According to r2SCAN+U, the zinc manganese vanadium oxide Zn2MnV3O8 (C2/m, monoclinic) has an atomic volume of 10.7 Å³/atom.